| crystal | case | theory | remark | shortest O-Ta bond distance [Å] | largest bond length d(O–Ta) [Å] | surface–adsorbate O–Hf bond length [Å] |
|---|---|---|---|---|---|---|
| a-Ta2O5 with OH coverage of 4.7 nm⁻² | surface O atom (bonded to 2 Ta, and to Hf of the adsorbate; 1.9 Å below the adsorbate-free surface's top heavy atom) beside reacted Hf(NMe2)4 (turned into C8H26HfN4 (with H2 from the slab, on O)), adsorbate coverage of 0.79 per nm² | r²SCAN+rVV10 | one small patch, and a learned potential made the glass; the surface is metastable, as it has a lower form; other products may be lower | 2.00 | 2.17 | 2.08 |